Simulation summary

At the r2SCAN level, Ni8Ge2Si in Immm shows an incompressibility of 200 GPa.